DFT results

* L21 MnCo2Ge (111), terminated by a half-occupied layer of Co, with Ge beneath and, on the other side, terminated by a half-occupied layer of Co, with Mn beneath: r²SCAN γ_avg 2.34 J/m², isotropic part of the mean tensile surface stress 1.2 N/m
* CaFe5O7 in Cmcm, (001) surface, ending in O over Fe and, on the other side, ending in Fe over O: r2SCAN+U γ_avg 1.22 J/m², E_CBM − ESS (lowest unoccupied surface state) 0.17 eV, isotropic part of the mean tensile surface stress -0.9 N/m
* ZnMgLaCa (101) in P4mm, Mg-terminated, with La beneath and, on the other side, Ca-terminated, with Zn beneath: r²SCAN γ_avg 0.88 J/m², isotropic part of the mean tensile surface stress 0.5 N/m
* Sn2Cd2Sb3P (001) in C2, terminated by a half-occupied layer of Cd, with Sb beneath: r2SCAN+rVV10 γ_avg 0.67 J/m², isotropic part of the mean tensile surface stress 0.8 N/m
* AgHf (101) in P4/nmm, terminated by a half-occupied layer of Hf, with Hf beneath and, on the other side, terminated by a half-occupied layer of Hf, with Ag beneath: r²SCAN γ_avg 1.93 J/m², isotropic part of the mean tensile surface stress 2.1 N/m
* Ga3Rh4Co (011) in Pmmm, terminated by a half-occupied layer of CoRh, with RhGa beneath: r²SCAN γ_avg 2.13 J/m², isotropic part of the mean tensile surface stress 1.4 N/m
* Os3Eu2B5 (001) in C2, Eu-terminated, with B beneath and, on the other side, B-terminated, with Os beneath: r²SCAN γ_avg 1.94 J/m², isotropic part of the mean tensile surface stress 1.6 N/m
* Y4RhPd3 in Pmm2, (001) surface, ending in Y over Pd: r²SCAN γ_avg 0.98 J/m², isotropic part of the mean tensile surface stress 1.2 N/m
* ThMg2 in Fd-3m, (111) surface, ending in Th over Mg and, on the other side, ending in 3 Mg over Th: r²SCAN γ_avg 1.06 J/m², isotropic part of the mean tensile surface stress 1.2 N/m
* Ba14LiNa14N6 (100) in Fm-3m, terminated by 4 Na, with Ba, 4 Na and 4 Na beneath and, on the other side, Ba-terminated, with N beneath: r²SCAN γ_avg 0.27 J/m², isotropic part of the mean tensile surface stress 0.2 N/m
* SnSc3B (111) in Pm-3m, B-terminated, with Sc3Sn beneath and, on the other side, Sc3Sn-terminated, with B beneath: r²SCAN γ_avg 1.96 J/m², isotropic part of the mean tensile surface stress 0.9 N/m
* Mg2BaGe2 (101) in I4/mmm, Mg-terminated, with Ge beneath and, on the other side, Ba-terminated, with Mg beneath: r²SCAN γ_avg 0.95 J/m², isotropic part of the mean tensile surface stress 0.7 N/m
* Ga4Au3Sr (001) in P4/mmm, Sr-terminated, with Au beneath and, on the other side, Au-terminated, with 2 Ga, Au and 2 Ga beneath: r²SCAN γ_avg 1.03 J/m², isotropic part of the mean tensile surface stress -0.3 N/m
* In3RhBa (110) in Cmmm, In-terminated, with In and Ba beneath and, on the other side, In-terminated, with Ba beneath: r²SCAN γ_avg 0.85 J/m², isotropic part of the mean tensile surface stress 0.2 N/m
* B2 W0.5Mo0.5 (111) in Pm-3m, Mo-terminated, with W beneath and, on the other side, W-terminated, with Mo beneath: r²SCAN γ_avg 3.55 J/m², isotropic part of the mean tensile surface stress 2.3 N/m
* MnScSi2 (001) in Pbam, terminated by 4 Si, with 2 Si beneath and, on the other side, terminated by 2 Si, with Sc2Mn3 beneath: r²SCAN γ_avg 1.70 J/m², isotropic part of the mean tensile surface stress -0.6 N/m
* Sn2Cd2SbP3 (001) in C2, terminated by a half-occupied layer of Sb, with Cd beneath: r2SCAN+rVV10 γ_avg 0.67 J/m², E_CBM − ESS (lowest unoccupied surface state) 0.12 eV, isotropic part of the mean tensile surface stress 1.9 N/m
* WC-type RuB (10-11), terminated by a half-occupied layer of B, with Ru beneath: r²SCAN γ_avg 3.00 J/m², isotropic part of the mean tensile surface stress 2.8 N/m
* Ni2In-type GaPtMn (10-10), terminated by 2 Mn, with PtGa beneath and, on the other side, PtGa-terminated, with PtGa beneath: r²SCAN γ_avg 1.74 J/m², isotropic part of the mean tensile surface stress 1.3 N/m
* SnIn4MnS8 (10-11) in R3m, In-terminated, with Sn beneath and, on the other side, In-terminated, with 4 S beneath: r²SCAN γ_avg 0.40 J/m², isotropic part of the mean tensile surface stress 0.9 N/m
* VW2Al in Ama2, (111) surface, ending in 2 Al over 2 W and, on the other side, ending in VW over VW and 2 W: r²SCAN γ_avg 3.02 J/m², isotropic part of the mean tensile surface stress 3.3 N/m
* U4Tc7Si6 in Im-3m, (111) surface, ending in 3 Si over U4Tc6 and, on the other side, ending in Tc over 3 Si: r²SCAN γ_avg 2.01 J/m², isotropic part of the mean tensile surface stress 1.3 N/m
* Ag3SbF12 (001) in P-1, terminated by a half-occupied layer of F, with F and 2 F beneath and, on the other side, terminated by a half-occupied layer of F, with F and F beneath: r²SCAN γ_avg 0.30 J/m², isotropic part of the mean tensile surface stress 0.2 N/m
* Zr5C3As2 in R-3m, (0001) surface, ending in Zr over C and, on the other side, ending in As over Zr and C: r²SCAN γ_avg 2.29 J/m², isotropic part of the mean tensile surface stress 3.9 N/m
* TeSeO4 (100) in Cc, O-terminated, with TeSeO2 beneath: r²SCAN γ_avg 0.38 J/m², isotropic part of the mean tensile surface stress 0.0 N/m
* Zn3Y (100) in Pnma, terminated by a half-occupied layer of Zn, with Zn and Zn beneath and, on the other side, terminated by a half-occupied layer of Zn, with YZn beneath: r²SCAN γ_avg 1.36 J/m², isotropic part of the mean tensile surface stress 0.5 N/m
* IrV3O9 in C2/c, (10-1) surface, ending in O over O: r2SCAN+U γ_avg 0.79 J/m², E_CBM − ESS (lowest unoccupied surface state) 0.60 eV, isotropic part of the mean tensile surface stress -0.2 N/m
* HgCu2GeSe2S2 (001) in C2, Hg-terminated, with Se beneath and, on the other side, Se-terminated, with Cu beneath: r²SCAN γ_avg 0.51 J/m², isotropic part of the mean tensile surface stress 1.0 N/m
* W2B (110) in I4/mcm, W-terminated, with 2 B beneath and, on the other side, terminated by 2 W, with W beneath: r²SCAN γ_avg 3.83 J/m², isotropic part of the mean tensile surface stress 3.0 N/m
* weberite Ca2Sb2O7 (001), O-terminated, with 2 O beneath and, on the other side, terminated by 4 O, with Ca2Sb2 beneath: r²SCAN γ_avg 1.64 J/m², isotropic part of the mean tensile surface stress 0.1 N/m
* CaAgP in P-62m, (10-10) surface, ending in CaAgP over Ag and, on the other side, ending in Ag over P: r²SCAN γ_avg 1.10 J/m², isotropic part of the mean tensile surface stress 0.1 N/m
* Zn3CuNi2 (100) in P4/mmm, Ni2Cu-terminated, with 3 Zn beneath and, on the other side, terminated by 3 Zn, with Ni2Cu beneath: r²SCAN γ_avg 1.92 J/m², isotropic part of the mean tensile surface stress 1.2 N/m